Simulation summary

amorphous In-Ga-Zn-O (In:Ga:Zn = 1:4:1), In atom (bonded to 6 O; 2.79 Å from the defect) at interstitial H (charge -1; as a hydroxyl; nearest metals Ga at 2.4 Å, Zn at 2.6 Å, In at 2.8 Å, In at 2.9 Å and Ga at 3.2 Å) / r2SCAN (remark: such values missed their lab check, which had only other elements; a learned potential made the glass; metals trap two of the electrons, and in HSE06 such forms are almost never as stable as charge +1; the sign means little, as η is near 1) / ¹¹⁵In nuclear quadrupole coupling constant (C_Q): 128 MHz / asymmetry parameter η of the electric field gradient tensor: 0.92
CH2C(CH2)CH2O* + O* → CH2C(CH)CH2O* + OH* step on the (10-15) surface of Ru / harmonic transition-state theory on RPBE//rev-vdW-DF2 / base-10 logarithm of the per-site forward rate constant in s⁻¹ at 200 °C and unit coverages: -7.4 / base-10 logarithm of the per-site forward rate constant in s⁻¹ at 300 °C and unit coverages: -3.9 / base-10 logarithm of the per-site forward rate constant in s⁻¹ at 400 °C and unit coverages: -1.3 / log10 k_b (s⁻¹ per site, unit coverages) at 300 °C: 1.1
gaseous SiF2Br2, name: dibromodifluorosilane / B2GP-PLYP-D3(BJ)//ωB97X-D3(BJ) / VIE: 11.29 eV / adiabatic IP: 10.90 eV
dissociative electron capture by gaseous MoO2I2 to give MoO2I⁻ and atomic iodine / PBE0-D3(BJ)//ωB97X-D3(BJ) (remark: not checked against measurements) / thermodynamic energy threshold E_thr at 0 K: 0.25 eV
unsupported (001) nanosheet comprising 2 cationic layers of m-ZrO2 (P21/c), surface loading of 2 H2O for every 27 Å² of each face / PBEsol on r2SCAN+rVV10 geometries (remark: the same calculation in r2SCAN+rVV10 missed its lab check) / surface energy γ (mean of both faces, relative to the crystal and free H2O at 0 K): -0.14 J m⁻² / E_ads per H2O on the clean slab (negative if exothermic): -1.560 eV
InMe3 adsorbed on a free monolayer of h-BN, associative (non-dissociative) adsorption at 0.74 nm⁻² / RPBE-D3//r2SCAN+rVV10 (remark: not checked against measurements) / adsorption energy (negative if bound): -0.48 eV
gas-phase dissociative electron attachment e⁻ + MoO2Cl2(SMe2) → MoO2Cl2⁻ + Me2S / r2SCAN-D4//ωB97X-D3(BJ) (remark: not checked against measurements) / thermodynamic energy threshold E_thr at 0 K: -1.82 eV
amorphous In-Ga-Zn oxide (In:Ga:Zn = 1:1:2), O atom (bonded to 3 In and 1 Zn; 1.96 Å from the defect) at an O vacancy (charge +2; the missing O was bonded to 3 In and 1 Zn; nearest metals In at 2.1 Å, In at 2.2 Å, Zn at 2.4 Å, In at 2.8 Å and Zn at 3.5 Å) / LAK on r2SCAN geometries (remark: such values missed their lab check; a learned potential made the glass; includes a lasting rearrangement of the glass) / ¹⁷O quadrupolar coupling constant C_Q: -3.49 MHz
the aqueous cleavage of the Si-O bond of Si(OH)F2-OSi(OH)3 (a cluster model of SiO2) by HF2⁻, 3 further explicit waters, etchant at 1 mol/L, associative path / LC-ωPBE-D3(BJ)/SMD//B3LYP-D4 (remark: this method missed its lab check) / ΔG of the product complex vs. separated reactants (25 °C): -16.4 kJ mol⁻¹
amorphous In-Ga-Zn-O (In:Ga:Zn = 1:2:1), In atom (bonded to 6 O; 3.04 Å from the defect) at interstitial H (charge -1; as a hydroxyl; nearest metals In at 2.5 Å, In at 2.6 Å, In at 2.6 Å, Ga at 2.9 Å and In at 3.0 Å) / r2SCAN (remark: not checked against measurements; a learned potential made the glass; it may ionize in a larger cell; metals trap two of the electrons, and in HSE06 such forms are almost never as stable as charge +1; includes a lasting rearrangement of the glass; without the cell's charged background, about 0.2 eV higher per unit of positive charge; with the core hole its sign may differ) / In 1s BE shift (initial state only) vs. mean In BE of the defect-free film: -0.29 eV / In 1s binding energy shift without final-state effects, relative to the same atom in the absence of the defect: 0.17 eV
Si0.5Ge0.5(100)-(2×1), with one H on each dimer atom, reaction Ge-H* + Si2H6 → Ge-SiH2(SiH3)* + H2, 1.22 nm² cell, gas at 10 Pa / transition-state theory on r2SCAN+rVV10 (remark: this method missed its lab check on sticking probabilities; one random arrangement of the alloy) / log10 of the net rate per site in s⁻¹ at 150 °C, ignoring competing reactions: -19.5 / log10 of the net rate per site in s⁻¹ at 250 °C, ignoring competing reactions: -15.6 / log10 of the net rate per site in s⁻¹ at 350 °C, ignoring competing reactions: -13.0 / log10 of the net rate per site in s⁻¹ at 450 °C, ignoring competing reactions: -11.0
an isolated pair of neutral Ni and Re atoms, lowest electronic state found, relative to the separate atoms / scalar-relativistic PBE0 (remark: not checked against measurements; lacks spin-orbit coupling, which matters here) / pair interaction energy at an interatomic distance of 1 Å: 138.9 eV / pair interaction energy at an interatomic distance of 1.1 Å: 83.04 eV / pair interaction energy at an interatomic distance of 1.2 Å: 49.78 eV / pair interaction energy at an interatomic distance of 1.3 Å: 29.84 eV / pair interaction energy at an interatomic distance of 1.4 Å: 17.81 eV / pair interaction energy at an interatomic distance of 1.5 Å: 10.14 eV
low-density amorphous InGaZnO4 (5.24 g/cm³), Zn atom (bonded to 4 O at 1.88 to 2.21 Å), sample 2, generated by quenching, no defect introduced / LAK on r2SCAN geometries (remark: such values missed their lab check; a learned potential made the glass; the sign means little, as η is near 1) / C_Q(⁶⁷Zn): 31.5 MHz
gas-phase abstraction Mo(PhEt)2 + OH → Mo(cyclo[C(CHCH3)CHCHCHCHCH])(PhEt) + H2O, PhEt: ethylbenzene / ωB97X-D3(BJ) / change in entropy from reactants to products at 298 K and 1 bar: 23.0 J/(mol K) / change in zero-point energy on reaction: -3.0 kJ mol⁻¹
clean mixed-dimer GaP(001)-(2×4) surface, reaction SiH4(g) → SiH3* + H* (dissociative adsorption; SiH3 goes to the P atom and H to the Ga atom) at the two atoms of one dimer (bare Ga and bare P), cell cross-section 2.36 nm² parallel to the surface / transition-state theory on RPBE//r2SCAN+rVV10 (remark: r2SCAN+rVV10 missed its lab check on barriers) / log10 of the rate in s⁻¹ per unoccupied site for gas-phase reactant at 1 Torr crossing the barrier at 400 °C: -3.2 / log10 of the rate in s⁻¹ per unoccupied site for gas-phase reactant at 1 Torr crossing the barrier at 550 °C: -2.0 / log10 of the rate in s⁻¹ per unoccupied site for gas-phase reactant at 1 Torr crossing the barrier at 700 °C: -1.2
gas-phase reaction BMe3(NH2Me) → BMe3 + MeNH2 / a collision-limit estimate on r2SCAN-D4//PBE0-D3(BJ) (remark: not checked against measurements; at the collision or kT/h limit) / upper-limit estimate of log10(k_∞ / s⁻¹) at T = 400 °C: 13.1
amorphous SiO2 with 4.1 OH per nm², etch step (*O)3Si(OH) + H2O(g) → (*O)2Si(OH)2 + *OH (H2O breaking the Si-O back bond), at a site where one Si atom starts bonded to O at 1.59, O at 1.61, O at 1.64, O at 1.65 Å, 1.45 nm² cell / transition-state theory on r2SCAN+rVV10 (remark: this method missed its lab check on barriers; a higher saddle may lie on the way; one patch of a glass that a learned potential made; one site of one small amorphous model; the surface is metastable, as it has a lower form) / base-10 logarithm of the forward rate per unoccupied site in s⁻¹, from the gas at 1 Torr, 250 °C: -7.0 / base-10 logarithm of the forward rate per unoccupied site in s⁻¹, from the gas at 1 Torr, 600 °C: -3.5 / log10 of the first-order rate constant in s⁻¹ for reaction of the adsorbed reactant at 25 °C: -14.0 / log10 of the first-order rate constant in s⁻¹ for reaction of the adsorbed reactant at 250 °C: -2.6 / log10 of the first-order rate constant in s⁻¹ for reaction of the adsorbed reactant at 600 °C: 3.4
Ti(CH3)Cl3 + SiH2Cl2 → TiCl4 + SiH2ClCH3 (gas-phase ligand exchange) / transition-state theory with Eckart tunneling on ωB97M-V//ωB97X-D3(BJ) (remark: not checked against measurements) / log₁₀ reaction probability per collision (100 °C, high-pressure limit): -23.9 / log₁₀ reaction probability per collision (200 °C, high-pressure limit): -20.3 / log₁₀ reaction probability per collision (300 °C, high-pressure limit): -17.9 / log₁₀ reaction probability per collision (400 °C, high-pressure limit): -16.2
FeSi-type RuSi (P213), interstitial Ni / HSE06 (remark: a lower state may be missing; a charge may not be stable; a further charge may be stable; this method missed its lab check) / lowest stable charge state: -2 e
the reaction SiF2I* → SiF2* + I* on Si-terminated IrSi(011) (axes b < a < c) / harmonic transition-state theory on rev-vdW-DF2 (remark: this method missed its lab check on barriers) / log10 k_fwd (s⁻¹) at 200 °C: 11.8 / log10 k_fwd (s⁻¹) at 300 °C: 11.9 / log10 k_fwd (s⁻¹) at 400 °C: 12.0 / log10 k_b (s⁻¹ per site, unit coverages) at 300 °C: 7.1
bare platinum(111), reaction HfCl4 → HfCl3* + Cl* at a full inhibitor layer of butanethiol (bound by BuSH → C4H9S* + ½ H2; 5.4 per nm²), less one molecule per cell,, cell footprint 1.67 nm² / rev-vdW-DF2//r2SCAN+rVV10 (remark: not checked against measurements; the inhibitors move aside, over an unknown barrier; the top may be a constrained point on the way into the layer) / ΔE_TS (vs. separated reactants): -0.35 eV / E_TS(inhibited) − E_TS(uninhibited), each at its best site: 0.86 eV
an adlayer of atomic F on Al/Ni-terminated NiAl(110), 0.94 nm² cell / rev-vdW-DF2 (remark: not checked against measurements) / average formation energy per adsorbate with respect to F2 gas, 1.1 adsorbates/nm²: -3.71 eV
HF2⁻-mediated Si–O bond scission in the SiO2 model cluster Si(OH)3-OSiF3 in water, 3 additional explicit water molecules, 1 M etchant, associative mechanism / ωB97M-V/C-PCM//B3LYP-D4 (remark: this method missed its lab check; the change with temperature is unreliable) / per-bond log10 TST rate (rate in s⁻¹) for 1 M etchant at T = 80 °C: 6.7
initially bare CoSi2(111), ending in a Si-Co-Si trilayer, after adsorbing 8.2 H per nm², removal of one surface atom as Co(g), 1.10 nm² cell / RPBE//r2SCAN+rVV10 (remark: not checked against measurements; an upper bound) / removal energy at the easiest site found, with any ligands taken from the surface: 6.27 eV
N2 on N-terminated ε-TaN(10-11) / optB88-vdW//rev-vdW-DF2 (remark: the same calculation in rev-vdW-DF2 missed its lab check) / adsorption energy E_ads (negative = bound): -1.78 eV / E_f (vs. NH3(g), H2(g)): -0.24 eV
non-crystalline HfO2 with 6.7 surface OH groups per square nanometer, reaction O-H* + HfCl4 → O-HfCl3* + HCl at a full inhibitor layer of iodoethane (bound by EtI → C2H5* + I*; 1.7 per nm²), 1.19 nm² surface unit cell, gas-phase pressure of 10 Pa / transition-state theory on ωB97M-V//r2SCAN+rVV10 (remark: not checked against measurements; one patch of a glass that a learned potential made; with estimated vibrations) / activation energy for reaction out of the adsorbed state from the Arrhenius equation at 250 °C: 1.30 eV / log10 k_fwd (k_fwd in s⁻¹, adsorbed reactant) at 250 °C: 0.6 / log10(k_rev/s⁻¹) at 250 °C: 9.0 / decadic logarithm of the reaction probability per incident molecule at 250 °C: -0.1
lithium tantalate (R3c), LiNbO3-type crystal, [0-111] shear loading on (01-12), cell otherwise free to relax / r2SCAN / E_strain at shear strain γ = 1.4%: 0.6 meV atom⁻¹ / E_strain at shear strain γ = 3.5%: 3.7 meV atom⁻¹ / E_strain at shear strain γ = 7%: 14.7 meV atom⁻¹ / E_strain at shear strain γ = 10.5%: 33.0 meV atom⁻¹ / E_strain at shear strain γ = 14%: 58.4 meV atom⁻¹ / E_strain at shear strain γ = 17.5%: 89.2 meV atom⁻¹
adsorbate-free Mo(110), reaction WCl4* → WCl3* + Cl* (further dissociation; following WCl5 → WCl4* + Cl*; the grafted W is bonded to four Mo of the surface), cell cross-section 1.12 nm² parallel to the surface / rev-vdW-DF2//r2SCAN+rVV10 (remark: not checked against measurements) / energy barrier: 0.16 eV
gaseous CuH(hfac)⁻, anion of: (hexafluoroacetylacetonato)hydridocopper / ωB97M-V//ωB97X-D3(BJ) / ground-state spin multiplicity (2S + 1): 1
gaseous IrMe3, name: trimethyliridium / CCSD(T)//ωB97X-D3(BJ) (remark: not checked against measurements) / VIE: 7.64 eV / adiabatic IP: 7.60 eV / electron affinity (adiabatic): 0.57 eV / anion VDE: 1.67 eV
thermal ALD of Rh on Rh(211) from [RhCl(CO)2]2, then NH3, doses: 10 Pa for 2 s then 100 Pa for 10 s, with 5 s purges / a mean-field microkinetic model on optB88-vdW//rev-vdW-DF2 (worse than guessing on published processes) (remark: this model missed its lab check; every site acts as a step edge in the model; the model has no sink for the precursor's carbon, so any that stays limits growth; no sign that the precursor is stable) / high-temperature end of the ALD window for a scan from 50 to 400 °C: 200 °C
ordered inverse spinel zinc orthostannate (P4122), Si_Zn defect, Wyckoff position 4c, coordinated by 4 O at an average distance of 1.99 Å / DD-RSH-CAM (remark: a further charge may be stable) / highest stable charge state: 2 e / lowest stable charge state: 0.00 e